First-principles data

| compound | symmetry | functional | result |
|---|---|---|---|
| orthorhombic CoAlF5 | #71 | r2SCAN+U | quadrupole coupling size (Al) 2.06 MHz; highest NQR line (Al) 0.618 MHz |
| hexagonal Hg$_{3}$RbF$_{9}$ | P6/mmm | r²SCAN | quadrupole coupling size (Hg) 63.5 MHz; highest NQR line (Hg) 34.8 MHz |